{"formula": "amorphous InGaZnO4 with 6.9 OH per nm²", "case": "surface Ga atom (bonded to 3 O, and to O of the adsorbate; 1.1 Å below the adsorbate-free surface's top heavy atom) beside the adsorbed product of the step O-GaEt2* + H2O → O-GaEt(OH)* + C2H6 (earlier: GaEt3 binds at O-H and loses Et as C2H6), coverage 0.86 per nm²", "xc": "r2SCAN on r2SCAN+rVV10 geometries", "remark": "one small patch, and a learned potential made the glass; the surface is metastable, as it has a lower form; the product may have lower forms", "Bader charge of Ga (ground state) [e]": 1.91, "Bader charge of Ga (with the core hole, counting its charge) [e]": 2.31}
{"formula": "hexagonal GaN", "case": "nearest-neighbor As_N–F_i pair, charge -1, atom: Ga with 1 F at 1.87 Å, 3 N at 2.00 to 2.02 Å and 1 As at 2.24 Å, 1.9 Å from the defect", "xc": "r²SCAN", "Bader charge of Ga (ground state) [e]": 1.52, "change in the Bader charge of Ga (from the perfect crystal) [e]": -0.09}
{"formula": "zinc-blende GaAs", "sg": "F-43m", "case": "As_Ga, charge 0, atom: Ga with 4 As at 2.45 Å, 4.0 Å from the defect", "xc": "r²SCAN", "Bader charge of Ga (ground state) [e]": 0.67, "change in the Bader charge of Ga (from the perfect crystal) [e]": 0.00}
{"formula": "monoclinic Ga2O3", "case": "nearest-neighbor C_O–Ge_Ga pair, charge -1, on the O site with 4 Ga at 1.87 to 2.07 Å and the Ga site with 4 O at 1.84 to 1.87 Å", "xc": "r²SCAN", "Bader charge of Ga (one atom 3.2 Å from the defect's centre) [e]": 1.91, "Bader charge of O (mean over 3 atoms 3.5 Å from the defect's centre) [e]": -1.31}